Q: What does ωB97M-V/SMD//B3LYP-D4 give for the intermediate in the aqueous cleavage of the Ga-P bond of Ga(OH)2(H2O)-PH2 (a cluster model of GaP) by acid hydrolysis with H3O⁺ (2 further explicit waters, etchant at 1 mol/L, hydrolysis; at this point: with the bond whole and no new group other than water on the metal) (remark: a structure keeps a stray imaginary mode)?
A: The Wiberg bond order between the central Ga and the leaving P is 0.66, the IAO partial charge of the central Ga is 1.26 e and the IAO partial charge of the leaving phosphorus atom is 0.30 e.